1. SnV3(130) (space group Cmcm): r2SCAN meta-GGA work function 4.11 eV
2. Ta3ScC4 (space group Cmmm): r2SCAN meta-GGA formation energy -0.81 eV per atom